Calculated properties

AlSrNaH₆ (F-43m) ([001]–[110] shear strain: +1.5%) was studied in HSE06, where its computed band gap equals 3.62 eV.
Y₄P₃Sb (Cmmm) was studied in r2SCAN, where its density of states within about 0.2 eV of the Fermi level equals 0.087 states/eV per atom.
Within BEEF-vdW, HfAl₂N₂ (R-3m) (at the lattice parameters of Sc₂HfN₂) is found to have a lowest optical phonon at the zone centre (negative if imaginary) of 89.57 cm⁻¹.
Within PBEsol, MgCd2ZnTe4 (Cm) is found to have a hole mass (harmonic mean over directions) of 0.278 m_e, a shear modulus (Hill average) of 14.48 GPa, a Young's modulus (Hill average) of 38.90 GPa, a highest zone-centre vibration of the computed cell of 264.8 cm⁻¹, an energy of mixing from Cd3ZnTe4 and Mg3ZnTe4 in the Cm structure of 0.827 meV/atom and a Poisson's ratio (Hill average) of 0.343.
Within PBEsol+SOC, Ir₇Ni (Fm-3m) is found to have a density of states within about 0.2 eV of the Fermi level of 1.152 states/eV per atom, a largest spin moment on one atom of 0.757 μB and a largest orbital moment on one atom, in size of 0.023 μB.
Within HSE06, In₄RbI₅ (I4/m) is found to have a computed smallest direct gap of 2.339 eV.
Within PBEsol, SnFe₅ (Cmmm) is found to have a longitudinal speed of sound in a polycrystal of 5.215 km/s, a transverse speed of sound in a polycrystal of 2.649 km/s and an elastic Debye temperature of 381.8 K.
Within r2SCAN, AlRh₂W (I4/mmm) is found to have a volume of 14.2 Å³ per atom.
ZnHg₃Te₄ (Pm) was studied in GAM (remark: without LO-TO splitting), where its highest zone-center phonon equals 137 cm⁻¹.
Within PBEsol, Zn₂Cd₂Mg₂Se₅S (C2) (remark: doubtful) is found to have a static dielectric constant of 9.4.
TiVTaC3 (Imm2) was studied in PBEsol, where its volume equals 9.9 Å³ per atom.
SnMg₃SrN₄ (Cm) (+1.5% isotropic strain within the (001) plane) was studied in r2SCAN, where its lowest optical phonon at the zone centre (negative if imaginary) equals 60.48 cm⁻¹.